First-principles data

Formula; Space group; System; Method; Remark; Electron effective mass [m₀]; experiment
CsNaF₂; P4/mmm, No. 123; -; revPBE; -; 0.54; -
Sc₃In₂GaN₆; C2/m, No. 12; -; DFT (LDA); -; 0.24; -
LaTiBiO₆; P312, No. 149; -; PBEsol+U; -; 0.58; -
ScGa₃O₆; Cm, No. 8; -; TPSS; -; 0.29; -
RbMoIn₂F₆; Fm3̄m, No. 225; -; DFT-r2SCAN; -; 0.52; -
YGaAl2N4; P3m1; -; DFT-PBE; -; 0.22; -
LuAl₃O₆; R3, No. 146; -; PBE+D3; -; 0.38; -
SiGe3C4; P-43m; +2% uniaxial strain along [001]; r2SCAN+D3(BJ); -; 0.37; -
Sc4Ga3AlN8; P-4; -; DFT-PBE; -; 0.77; -
calomel (mercury(I) chloride); -; -; rev-vdW-DF2; -; 0.56; -
rutile germania; -; +2% uniaxial strain along [001], other dimensions held; DFT-PBE; -; 0.15; -
InAlS3; P63/mmc; -; DFT-r2SCAN; -; 0.19; -
GeSiO₄; P2, No. 3; -1.5% uniaxial strain along [001]; DFT-r2SCAN; -; 0.51; -
Cd₃ZnSe₄; P2₁, No. 4; +1% uniaxial strain along [001]; DFT-PBE; -; 0.08; -
Sc₂InAl₃N₆; Cm, No. 8; -; DFT-PBEsol; -; 0.55; -
SnSi₇C₈; P3m1, No. 156; +2.25% shear strain between [11-20] and [0001]; GFN1-xTB (tight binding); -; 0.89; -
Al4PAsSb2; P3m1; -; DFT-PBE; -; 0.20; -
otavite (cadmium carbonate); R3̄c, No. 167; -; DFT-PBE; -; 0.56; -
HfWO5; I4mm; -; DFT-PBE; -; 0.44; -
CdHg2Zn2S5; Imm2; -1.5% biaxial strain in the (010) plane; mBJ; -; 0.23; -
GeSi₉; R3m, No. 160; +3% biaxial strain in the (0001) plane; DFT-PBEsol; doubtful: the gap is so narrow that the bands may be inverted; 0.31; -
ZrGeSi₄N₈; Pm, No. 6; -; DFT-PBEsol; -; 0.72; -
Li₂TaNbO₆; R3, No. 146; +4.5% uniaxial strain along [1-100], other dimensions held; DFT-PBE; -; 0.87; -
La₂LuAlO₆; C2/m, No. 12; -; DFT-r2SCAN; -; 1.06; -
AgZn₂GaS₄; Pmn2₁, No. 31; -; DFT-r2SCAN; -; 0.19; -
Lu2S3; R-3c; -; optB88-vdW; -; 0.87; -
In2SeS; P-6m2; -; PBE+D3(BJ); -; 0.10; -
titania (TiO₂); R3̄m, No. 166; -; DFT-PBEsol; -; 0.94; TiO2 (anatase, I41/amd): electron mass = 1 m_e (smallest effective mass, slightly oxygen-deficient)
ScLuAl₂O₆; P3̄m1, No. 164; -; DFT-r2SCAN; doubtful; 0.42; -
CdZnSSe; P3m1, No. 156; +3% biaxial strain in the (11-20) plane, other dimensions held; DFT-r2SCAN; -; 0.13; -
GaScN₂; Cm, No. 8; -; DFT-PBEsol; -; 0.35; -
gahnite (zinc aluminate); -; -; DFT-r2SCAN; -; 0.37; -